* amorphous multicomponent oxide with In, Ga and Zn cations in a mole ratio of 2:1:1, O atom (bonded to 2 In and 1 Ga; 2.96 Å from the defect) at an O vacancy (charge 0; the missing O was bonded to 3 In and 1 Ga; nearest metals In at 1.8 Å, Ga at 1.9 Å, In at 2.6 Å, In at 3.4 Å and In at 3.6 Å): DFT (r2SCAN) (remark: not checked against measurements; a learned potential made the glass; with the core hole its sign may differ) initial-state O 1s binding-energy shift (relative to its element's mean in the defect-free film) 0.44 eV, initial-state O 1s binding-energy shift (relative to the same atom without the defect) 0.44 eV
* amorphous InGaZnO4, O atom (bonded to 1 Ga and 2 Zn; 2.76 Å from the defect) at interstitial H (charge -1; as a hydroxyl; nearest metals Zn at 2.5 Å, Ga at 2.7 Å, Zn at 2.7 Å, In at 2.8 Å and Zn at 2.8 Å): DFT (r2SCAN) (remark: not checked against measurements; a learned potential made the glass; metals trap two of the electrons, and in HSE06 such forms are almost never as stable as charge +1; includes a lasting rearrangement of the glass; without the cell's charged background, about 0.2 eV higher per unit of positive charge; with the core hole its sign may differ) initial-state O 1s binding-energy shift (relative to its element's mean in the defect-free film) -0.29 eV, initial-state O 1s binding-energy shift (relative to the same atom without the defect) 0.18 eV
* amorphous multicomponent oxide with In, Ga and Zn cations in a mole ratio of 1:1:2, O atom (bonded to 2 In and 1 Zn; 3.03 Å from the defect) at an O vacancy (charge 0; the missing O was bonded to 2 In and 1 Ga; nearest metals In at 2.0 Å, In at 2.4 Å, Ga at 2.6 Å, Zn at 3.1 Å and In at 3.8 Å): DFT (r2SCAN) (remark: not checked against measurements; a learned potential made the glass; with the core hole its sign may differ) initial-state O 1s binding-energy shift (relative to its element's mean in the defect-free film) -0.59 eV, initial-state O 1s binding-energy shift (relative to the same atom without the defect) -0.11 eV
* amorphous Ga-Zn oxide (Ga:Zn = 1:2), O atom (of a hydroxyl; neighbours Zn at 2.03 Å (which has 4 O), Zn at 2.12 Å (4 O), Zn at 2.13 Å (4 O); H at 0.972 Å; 0.97 Å from the defect) at interstitial H (charge +1; as a hydroxyl; nearest metals Zn at 2.5 Å, Zn at 2.5 Å, Zn at 2.5 Å, Zn at 2.9 Å and Ga at 2.9 Å): DFT (r2SCAN) (remark: not checked against measurements; a learned potential made the glass; without the cell's charged background, about 0.2 eV higher per unit of positive charge; with the core hole its sign may differ) initial-state O 1s binding-energy shift (relative to its element's mean in the defect-free film) 1.07 eV, initial-state O 1s binding-energy shift (relative to the same atom without the defect) 1.27 eV
* amorphous In-Ga-Zn oxide (In:Ga:Zn = 1:1:4), O atom (neighbours In at 2.05 Å (which has 4 O), In at 2.25 Å (6 O), In at 2.27 Å (6 O), Zn at 2.28 Å (4 O); 1.96 Å from the defect) at an O vacancy (charge +2; the missing O was bonded to 1 In and 3 Zn; nearest metals Zn at 1.9 Å, Zn at 2.1 Å, In at 2.2 Å, Zn at 2.5 Å and Zn at 3.6 Å): DFT (r2SCAN) (remark: not checked against measurements; a learned potential made the glass; without the cell's charged background, about 0.2 eV higher per unit of positive charge; with the core hole its sign may differ) initial-state O 1s binding-energy shift (relative to its element's mean in the defect-free film) 0.73 eV, initial-state O 1s binding-energy shift (relative to the same atom without the defect) 0.70 eV
* amorphous In-Ga-Zn oxide (In:Ga:Zn = 5:1:6), O atom (neighbours Zn at 1.94 Å (which has 4 O), Zn at 2.10 Å (5 O), In at 2.13 Å (4 O), In at 2.18 Å (5 O); 2.85 Å from the defect) at interstitial H (charge -1; as H on metal; nearest metals In at 1.9 Å, Zn at 1.9 Å, Zn at 3.0 Å, In at 3.1 Å and In at 3.3 Å): DFT (r2SCAN) (remark: not checked against measurements; a learned potential made the glass; usually not the lowest form at this charge; without the cell's charged background, about 0.2 eV higher per unit of positive charge; with the core hole its sign may differ) initial-state O 1s binding-energy shift (relative to its element's mean in the defect-free film) -0.37 eV, initial-state O 1s binding-energy shift (relative to the same atom without the defect) -0.22 eV
* amorphous oxide of In and Ga in the atomic ratio 1:5, O atom (bonded to 1 In and 2 Ga; 3.12 Å from the defect) at an O vacancy (charge 0; the missing O was bonded to 1 In and 2 Ga; nearest metals In at 1.5 Å, Ga at 1.8 Å, Ga at 2.5 Å, Ga at 3.4 Å and Ga at 3.7 Å): DFT (r2SCAN) (remark: not checked against measurements; a learned potential made the glass; with the core hole its sign may differ) initial-state O 1s binding-energy shift (relative to its element's mean in the defect-free film) 0.72 eV, initial-state O 1s binding-energy shift (relative to the same atom without the defect) 0.37 eV
* amorphous multicomponent oxide with In, Ga and Zn cations in a mole ratio of 10:1:1, O atom (bonded to 3 In and 1 Zn; 3.47 Å from the defect) at an O vacancy (charge 0; the missing O was bonded to 3 In; nearest metals In at 1.8 Å, In at 1.8 Å, In at 3.0 Å, In at 3.2 Å and In at 3.5 Å): DFT (r2SCAN) (remark: not checked against measurements; a learned potential made the glass; with the core hole its sign may differ) initial-state O 1s binding-energy shift (relative to its element's mean in the defect-free film) -0.30 eV, initial-state O 1s binding-energy shift (relative to the same atom without the defect) -0.16 eV